Simulation summary

HF/trifluoroacetic acid at 215 °C and 20000 Pa was studied in B3LYP-D3(BJ) saddle energies with OrbMol vibrations in Eyring rates (remark: the pressure is the additive's, beside 1,000 Pa of HF), where its ratio of additive-assisted to total nitride etch rate equals 1, its log₁₀(nitride etch rate, nm/min) equals -0.67 and its base-10 logarithm of the selectivity for nitride equals 5.78.